[HSE06 ΔSCF on r²SCAN+rVV10 geometries] aminated m-HfO₂(001) with 3.8 bridging NH₂/nm² and 3.8 bridging OH/nm², O atom (in C7H5CoO2; bonded to C, and to 2 Hf of the surface) of reacted CoCp(CO)2 (turned into C7H7CoNO2 (with NH2 from the slab, on Hf)), at a coverage of 0.95/nm² (remark: its lab check passed, but had no case like this; the surface is metastable, as it has a lower form; other products may be lower; less sure, as electrons probably drifted into a level that the hole pulls down): O 1s binding energy (referenced to the vacuum level of the adsorbate-free surface, calibrated to one measured line) = 536.35 eV, O 1s BE shift from the substrate signal = 1.65 eV
[r²SCAN ΔSCF on r²SCAN+rVV10 geometries] hydroxylated α-Al₂O₃(0001) slab carrying 15.3 bridging OH groups per square nanometer of surface, O atom (in C4FeO4; bonded to C; 2.7 Å above the adsorbate-free surface's top heavy atom; one of 2 alike) of the adsorbed product of the step Fe(CO)5 → Fe(CO)4* + CO, at a coverage of 0.73/nm² (remark: its lab check passed, but had no case like this; the product may have lower forms; less sure, as electrons probably drifted into a level that the hole pulls down): O 1s binding energy (referenced to the vacuum level of the adsorbate-free surface, calibrated to one measured line) = 537.96 eV, O 1s BE shift from the substrate signal = 3.72 eV, O 1s core-level shift from the substrate line (final-state part only) = 0.07 eV
[HSE06 ΔSCF on r²SCAN+rVV10 geometries] clean Si₀.₅Ge₀.₅(100)-p(2×2) with buckled dimers, O atom (bonded to C, and to Si of the surface) of intact adsorbed HCOOH, at a coverage of 0.82/nm² (remark: one random arrangement of the alloy; less sure, as electrons probably drifted into a level that the hole pulls down): O 1s binding energy (referenced to the vacuum level of the adsorbate-free surface, calibrated to one measured line) = 538.78 eV
[r²SCAN ΔSCF on r²SCAN+rVV10 geometries] (101) face of alpha-cristobalite SiO₂ carrying 4.9 hydroxyls per square nanometre as single silanols, O atom (in C3H9O4Si; bonded to O and C) of the adsorbed product of the step O-SiHMe(OEt)* + O3 → O-SiH(OEt)(OOOMe)* (earlier: SiHMe(OEt)2 binds at O-H and loses OEt as EtOH), at a coverage of 0.61/nm² (remark: its lab check passed, but had no case like this; the product may have lower forms; less sure, as electrons probably drifted into a level that the hole pulls down): O 1s binding energy (referenced to the vacuum level of the adsorbate-free surface, calibrated to one measured line) = 539.64 eV, O 1s BE shift from the substrate signal = 1.67 eV, O 1s core-level shift from the substrate line (final-state part only) = -0.17 eV
[PBEsol ΔSCF on r²SCAN+rVV10 geometries] bare rutile TiO2(110), surface O atom (bonded to 2 Ti, and to Hf of the adsorbate; level with the adsorbate-free surface's top heavy atom; one of 2 alike) beside reacted Hf(NMe2)4 (split into C6H18HfN3 (on O and Ti) and C2H6N (on Ti)), coverage 0.87 per nm² (remark: its lab check passed, but had no case like this; other products may be lower): O 1s binding energy (referenced to the vacuum level of the adsorbate-free surface, calibrated to one measured line) = 535.95 eV, O 1s BE shift from the substrate signal = -0.16 eV
[PBEsol ΔSCF on r²SCAN+rVV10 geometries] hydroxylated wurtzite ZnO(0001) (5.6 bridging OH/nm²), surface O atom (bonded to Zn, and to Ta of the adsorbate; 0.6 Å above the adsorbate-free surface's top heavy atom) beside the adsorbed product of the step O-H* + Ta(NMe2)5 → O-Ta(NMe2)4* + HNMe2, at a coverage of 0.92/nm² (remark: its lab check passed, but had no case like this; the slab has an unscreened polarization field; the slab's own field lowers the top's lines by roughly 0.2 eV against the substrate's; the product may have lower forms): O 1s binding energy (referenced to the vacuum level of the adsorbate-free surface, calibrated to one measured line) = 532.55 eV, O 1s BE shift from the substrate signal = -0.98 eV
[r²SCAN ΔSCF on r²SCAN+rVV10 geometries] bare (110)-oriented molybdenum surface, O atom (bonded to C and Ti) of intact adsorbed Ti(OiPr)4, at a coverage of 0.65/nm² (remark: its lab check passed, but had no case like this; the hole is probably overscreened in this small cell; a charge-transfer final state, so the main line may lie higher): O 1s binding energy (referenced to the Fermi level, calibrated to one measured line) = 531.58 eV
[r²SCAN ΔSCF on r²SCAN+rVV10 geometries] adsorbate-free In₂O₃(111) in the bixbyite structure, surface O atom (bonded to 2 In, and to N of the adsorbate; 0.1 Å below the adsorbate-free surface's top heavy atom) beside reacted NF3 (split into NO (with O from the slab, on O) and 3 × F (on In)), at a coverage of 0.56/nm² (remark: its lab check passed, but had no case like this; other products may be lower; less sure, as electrons probably drifted into a level that the hole pulls down): O 1s binding energy (referenced to the vacuum level of the adsorbate-free surface, calibrated to one measured line) = 537.30 eV, O 1s BE shift from the substrate signal = 2.37 eV, O 1s core-level shift from the substrate line (final-state part only) = 0.42 eV
[r²SCAN ΔSCF on r²SCAN+rVV10 geometries] clean β-Ga₂O₃(010) surface, surface O atom (bonded to 2 Ga, and to C of the adsorbate; 0.9 Å above the adsorbate-free surface's top heavy atom) beside intact adsorbed acetic acid, at a coverage of 0.73/nm² (remark: its lab check passed, but had no case like this; the surface is metastable, as it has a lower form; at best metastable, as a reacted form is lower; a bond of the surface opens): O 1s binding energy (referenced to the vacuum level of the adsorbate-free surface, calibrated to one measured line) = 537.58 eV, O 1s BE shift from the substrate signal = 1.24 eV, initial-state contribution to the substrate-referenced oxygen 1s binding-energy shift = 1.02 eV, O 1s core-level shift from the substrate line (final-state part only) = 0.22 eV
[RPBE ΔSCF on r²SCAN+rVV10 geometries] p(2×2)-O/Ir(111) (0.25 ML, fcc hollow), O atom (bonded to H and Si, and to Ir of the surface; donating an H bond to O) of intact adsorbed SiMe3(OH), at a coverage of 0.98/nm² (remark: its lab check passed, but had no case like this): O 1s binding energy (referenced to the Fermi level, calibrated to one measured line) = 532.13 eV
[r²SCAN ΔSCF on r²SCAN+rVV10 geometries] β-Si₃N₄(0001) surface with 6.0 NH₂ and 6.0 NH groups per nm², O atom (in C5CrO5; bonded to C; 5.1 Å above the adsorbate-free surface's top heavy atom) of the adsorbed product of the step Cr(CO)6 → Cr(CO)5* + CO, at a coverage of 0.67/nm² (remark: its lab check passed, but had no case like this; the product may have lower forms): O 1s binding energy (referenced to the vacuum level of the adsorbate-free surface, calibrated to one measured line) = 536.81 eV
[r²SCAN ΔSCF] Ti₃AlC(001)–amorphous HfO₂–Ti₃AlC(001) junction, O atom (bonded to 1 Ti at 2.04 Å, 2 Hf at 2.12 to 2.20 Å and 1 La at 2.51 Å; bonded to the added La; 2.1 Å into the amorphous HfO2 from the electrode's outer plane) at La on Hf's site (2.7 Å into the amorphous HfO2 from the electrode's outer plane) in a stack (remark: atoms' shifts narrowly missed their lab check; one small model of the interface; the stack's own moments are left out; the oxide's binding energies are probably too high): O 1s BE (vs. EF, calibrated to one measured line) = 531.30 eV
[PBEsol ΔSCF on r²SCAN geometries] TiN(001)/a-SiO₂/TiN(001) stack with 1.7 extra O atoms per nm², O atom (bonded to 1 Si at 1.62 Å and 1 Ti at 1.88 Å with an angle of 95°; bonded to the added Ti; 4.0 Å into the amorphous SiO2 from the electrode's outer plane) at Ti on Si's site (2.1 Å into the amorphous SiO2 from the electrode's outer plane) in a stack (remark: atoms' shifts narrowly missed their lab check; one small model of the interface; the oxide's binding energies are probably too high): O 1s BE (vs. EF, calibrated to one measured line) = 530.55 eV
[r²SCAN ΔSCF on r²SCAN+rVV10 geometries] clean Ge(100)-p(2×2) with buckled dimers, O atom (in CH3O; bonded to C, and to Ge of the surface) of the adsorbed product of the step MeOH → OMe* + H* (MeOH dissociates at a bond to H), at a coverage of 0.78/nm² (remark: the product may have lower forms): O 1s binding energy (referenced to the vacuum level of the adsorbate-free surface, calibrated to one measured line) = 535.80 eV
[r²SCAN ΔSCF on r²SCAN+rVV10 geometries] hydroxylated hexagonal La₂O₃(0001) with a surface OH concentration of 10.0 × 10¹⁴ cm⁻², surface O atom (bonded to 3 La, and to Zr of the adsorbate; 0.1 Å below the adsorbate-free surface's top heavy atom) beside the adsorbed product of the step O-H* + O-Zr(C5H5)(NMe2)2* → (O)2Zr(C5H5)(NMe2)* + HNMe2 (earlier: ZrCp(NMe2)3 binds at O-H and loses NMe2 as HNMe2), at a coverage of 0.83/nm² (remark: its lab check passed, but had no case like this; one of several forms of this termination; the surface is metastable, as it has a lower form; the product may have lower forms; a little less sure, as it converged slowly): O 1s binding energy (referenced to the vacuum level of the adsorbate-free surface, calibrated to one measured line) = 532.65 eV
[HSE06 ΔSCF on r²SCAN+rVV10 geometries] pristine AlN(101̄0), O atom (bonded to C; one of 2 alike) of intact adsorbed Mo(CO)6, at a coverage of 1.08/nm² (remark: its lab check passed, but had no case like this; a bond of the surface opens): O 1s binding energy (referenced to the vacuum level of the adsorbate-free surface, calibrated to one measured line) = 537.18 eV